First-principles data

Compound, System, Method, Remark, Quadrupole coupling constant C_Q of ¹¹⁵In [MHz]
"a-InGaZnO₄ (low density, 5.53 g/cc)", "In atom (bonded to 5 O; 3.61 Å from the defect) at interstitial H (charge -1; as H on metal; nearest metals In at 1.9 Å, In at 2.0 Å, In at 3.6 Å, In at 3.7 Å and In at 3.7 Å)", LAK on r2SCAN geometries, "such values missed their lab check, which had only other elements; a learned potential made the glass; usually not the lowest form at this charge", -215